Calculated properties

Within WC, the (1 0 0) surface plane of orthorhombic IrFe3 (Pmmn) (8.0 Å thick film) (remark: doubtful) is found to have a total magnetic moment per atom of 0.5 μB per atom.
The (1 1 0) surface plane of tetragonal InFeZr2 (P4/mmm) (8.9 Å thick film) was studied in r2SCAN, where its total magnetic moment per atom equals 0.1 μB per atom.